Si-N hydrolysis step in acidic wet etching of SiCN (modeled by the Si(OH)3-N(CH3)2 cluster) with aqueous H3O⁺, 3 further explicit waters, etchant at 1 mol/L, associative path by ωB97M-V/SMD//B3LYP-D4 (remark: this method missed its lab check; ωB97M-V's Si-N barriers are far below those from measured etch rates) → maximum Gibbs energy rise from the reactants or any minimum to a later transition state at 25 °C 30.7 kJ mol⁻¹, base-10 logarithm of the per-bond Eyring rate in s⁻¹ at 25 °C and an etchant concentration of 1 mol L⁻¹ 7.4
aqueous oxidation of the Si-P bond of SiH2(OH)-PH2 (a cluster model of phosphorus-doped silicon) by peracetic acid, 3 further explicit waters, etchant at 1 mol/L, multistep oxidation by LC-ωPBE-D3(BJ)/SMD//B3LYP-D4 (remark: this method missed its lab check; B3LYP-D4 and ωB97M-V disagree, so the saddle may be misplaced) → maximum Gibbs energy rise from the reactants or any minimum to a later transition state at 25 °C 110.4 kJ mol⁻¹, base-10 logarithm of the per-bond Eyring rate in s⁻¹ at 25 °C and an etchant concentration of 1 mol L⁻¹ -6.6
the aqueous cleavage of the Si-Si bond of SiH(OH)-Si on an edge of a ten-atom cage cut from silicon and capped with H, as on a (100) face (a cluster model of silicon) by HF, 3 further explicit waters, etchant at 1 mol/L, associative path by LC-ωPBE-D3(BJ)/SMD//B3LYP-D4 (remark: this method missed its lab check) → maximum Gibbs energy rise from the reactants or any minimum to a later transition state at 25 °C 89.8 kJ mol⁻¹, base-10 logarithm of the per-bond Eyring rate in s⁻¹ at 25 °C and an etchant concentration of 1 mol L⁻¹ -2.9
aqueous cleavage of the Si-O bond of Si(OSiH3)2(CH3)-OSiH3 (a cluster model of a low-k organosilicate) by NH2OH (by its O), 3 further explicit waters, etchant at 1 mol/L, associative path by r2SCAN-D4/SMD//B3LYP-D4 (remark: this method missed its lab check) → maximum Gibbs energy rise from the reactants or any minimum to a later transition state at 25 °C 87.9 kJ mol⁻¹, base-10 logarithm of the per-bond Eyring rate in s⁻¹ at 25 °C and an etchant concentration of 1 mol L⁻¹ -2.6
W–O bond cleavage in WO2(OH)-OWO2OH (a cluster model of WO3) by HF in aqueous solution, 3 further explicit waters, etchant at 1 mol/L, an alternative to the lowest path found, a path on which the metal first binds the new group by ωB97M-V/SMD//B3LYP-D4 (remark: this method missed its lab check; the metal has fewer neighbors than in many solids, so may react far more easily than its film; the metal may hold too few waters; ωB97M-V's barriers on metals are below measured ones; forms with a further bridge, which can be much lower, were left out) → maximum Gibbs energy rise from the reactants or any minimum to a later transition state at 25 °C 51.9 kJ mol⁻¹
the aqueous cleavage of the B-O bond of B(OH)2-OSi(OH)3 (a cluster model of borosilicate glass) by water (helped by NH3), 3 further explicit waters, etchant at 1 mol/L, associative path by PBE0-D3(BJ)/SMD//B3LYP-D4 (remark: this method missed its lab check) → maximum Gibbs energy rise from the reactants or any minimum to a later transition state at 25 °C 38.7 kJ mol⁻¹, base-10 logarithm of the per-bond Eyring rate in s⁻¹ at 25 °C and an etchant concentration of 1 mol L⁻¹ 6.0
the aqueous oxidation of the Si-Si bond of Si(SiH3)F2-SiH3 (a cluster model of silicon) by H2O2 with F⁻, 3 further explicit waters, etchant at 1 mol/L, its parts already together, multistep oxidation by ωB97M-V/C-PCM//B3LYP-D4 (remark: this method missed its lab check) → ΔG‡(25 °C, largest rise from reactants or any earlier minimum, incl. off-path) 49.9 kJ mol⁻¹, log10 of the per-bond transition state theory rate in s⁻¹ at 25 °C with 1 M preformed etchant complex 4.0
breaking of the Ge-Si bond in a cluster model of SiGe, GeH(SiH3)(OH)-SiH3, on reaction with HF2⁻ in the aqueous phase, 3 further explicit waters, etchant at 1 mol/L, direct path with no adduct by PBE0-D3(BJ)/SMD//B3LYP-D4 (remark: this method missed its lab check; ωB97M-V's barriers for Ge and SiGe are far above those from measured etch rates) → maximum Gibbs energy rise from the reactants or any minimum to a later transition state at 25 °C 144.2 kJ mol⁻¹, base-10 logarithm of the per-bond Eyring rate in s⁻¹ at 25 °C and an etchant concentration of 1 mol L⁻¹ -12.5
the aqueous cleavage of the Si-O bond of Si(OH)F2-OSiH3 (a cluster model of SiO2) by HF2⁻, 2 further explicit waters, etchant at 1 mol/L, associative path by ωB97M-V/SMD//B3LYP-D4 (remark: this method missed its lab check) → maximum Gibbs energy rise from the reactants or any minimum to a later transition state at 25 °C 39.4 kJ mol⁻¹, base-10 logarithm of the per-bond Eyring rate in s⁻¹ at 25 °C and an etchant concentration of 1 mol L⁻¹ 5.9
water attack on GeH3-H with Ge–H bond rupture in aqueous media, 3 further explicit waters, in pure water, direct path with no adduct by LC-ωPBE-D3(BJ)/SMD//B3LYP-D4 (remark: this method missed its lab check; ωB97M-V's barriers for Ge and SiGe are far above those from measured etch rates) → maximum Gibbs energy rise from the reactants or any minimum to a later transition state at 25 °C 188.2 kJ mol⁻¹, per-bond log10 TST rate (rate in s⁻¹) in water alone at T = 25 °C -20.2
aqueous cleavage of the Si-C bond of Si(OH)3-CH2OH (a cluster model of a low-k film, as made or after a plasma) by acid hydrolysis with H3O⁺, 3 further explicit waters, etchant at 1 mol/L, dissociative path by PBE0-D3(BJ)/SMD//B3LYP-D4 (remark: this method missed its lab check; probably too high, as the hydronium must stay beside the bond) → maximum Gibbs energy rise from the reactants or any minimum to a later transition state at 25 °C 177.0 kJ mol⁻¹, base-10 logarithm of the per-bond Eyring rate in s⁻¹ at 25 °C and an etchant concentration of 1 mol L⁻¹ -18.2
aqueous cleavage of the Si-O bond of Si(CH(CH3)2)(OH)2-OSiH3 (a cluster model of a low-k film or a silane's monolayer) by OH⁻, 3 further explicit waters, etchant at 1 mol/L, associative path by ωB97M-V/SMD//B3LYP-D4 (remark: this method missed its lab check) → maximum Gibbs energy rise from the reactants or any minimum to a later transition state at 25 °C 57.0 kJ mol⁻¹, base-10 logarithm of the per-bond Eyring rate in s⁻¹ at 25 °C and an etchant concentration of 1 mol L⁻¹ 2.8, dilute-limit log k at 25 °C (k = second-order Eyring rate constant per bond in M⁻¹ s⁻¹) 4.8
H3PO4-promoted Si–O hydrolysis in water of Si(OSiH3)(CH3)2-OSiH3 (a cluster model of low-k organosilicate glass), 3 further explicit waters, etchant at 1 mol/L, direct path with no adduct by r2SCAN-D4/SMD//B3LYP-D4 (remark: this method missed its lab check) → maximum Gibbs energy rise from the reactants or any minimum to a later transition state at 25 °C 99.9 kJ mol⁻¹, base-10 logarithm of the per-bond Eyring rate in s⁻¹ at 25 °C and an etchant concentration of 1 mol L⁻¹ -4.7
the aqueous cleavage of the W-O bond of WO2(OH)-OWO2OH (a cluster model of WO3) by HF2⁻ with NH4⁺, 3 further explicit waters, etchant at 1 mol/L, its parts already together, a path on which the metal first binds the new group by LC-ωPBE-D3(BJ)/SMD//B3LYP-D4 (remark: this method missed its lab check; the metal has fewer neighbors than in many solids, so may react far more easily than its film; the metal may hold too few waters; ωB97M-V's barriers on metals are below measured ones; forms with a further bridge, which can be much lower, were left out) → maximum Gibbs energy rise from the reactants or any minimum to a later transition state at 25 °C 48.6 kJ mol⁻¹, log10 of the per-bond transition state theory rate in s⁻¹ at 25 °C with 1 M preformed etchant complex 4.3
Si–C bond scission by water in the low-k SiOCH cluster model Si(OSiH3)2(OH)–CH3 under aqueous conditions, 3 further explicit waters, in pure water, an alternative to the lowest path found, direct path with no adduct by ωB97M-V/SMD//B3LYP-D4 (remark: this method missed its lab check) → maximum Gibbs energy rise from the reactants or any minimum to a later transition state at 25 °C 210.2 kJ mol⁻¹
aqueous oxidation of the Si-Si bond of SiH2-SiH2 in the ring SiH2(SiH2)4 (a cluster model of amorphous silicon) by HO2⁻, 3 further explicit waters, etchant at 1 mol/L, multistep oxidation by ωB97M-V/SMD//B3LYP-D4 (remark: this method missed its lab check) → maximum Gibbs energy rise from the reactants or any minimum to a later transition state at 25 °C 51.9 kJ mol⁻¹, base-10 logarithm of the per-bond Eyring rate in s⁻¹ at 25 °C and an etchant concentration of 1 mol L⁻¹ 3.7, dilute-limit log k at 25 °C (k = second-order Eyring rate constant per bond in M⁻¹ s⁻¹) 3.7